{"compound": "monoclinic HfO2", "system": "Si-on-Hf substitution, charge -1, spin 1/2, about C1 symmetry, nucleus: O with 3 Hf at 2.07 to 2.15 Å, 2.66 Å from the atom with the most spin", "method": "HSE", "¹⁷O principal hyperfine coupling constant (smallest in magnitude) [MHz]": -22.8, "principal component of A(¹⁷O) with the second-largest magnitude [MHz]": -22.9, "principal component of A(¹⁷O) with the largest absolute value [MHz]": -34.8, "core-polarization contribution to the ¹⁷O isotropic hyperfine coupling constant [MHz]": 2.58}
{"compound": "ZnGaInO4", "space_group": "P2/m", "system": "zinc–oxygen divacancy, Ga and Zn ordered in rows, charge +1, spin 1/2, on the O site with 2 Ga and 2 Zn at a mean 1.99 Å, about C1 symmetry, nucleus: O with 1 Zn at 2.03 Å and 3 In at 2.13 to 2.17 Å, 2.73 Å from the atom with the most spin", "method": "HSE", "¹⁷O principal hyperfine coupling constant (smallest in magnitude) [MHz]": 7.38, "principal component of A(¹⁷O) with the second-largest magnitude [MHz]": 7.58, "principal component of A(¹⁷O) with the largest absolute value [MHz]": -28.1, "core-polarization contribution to the ¹⁷O isotropic hyperfine coupling constant [MHz]": 10.1}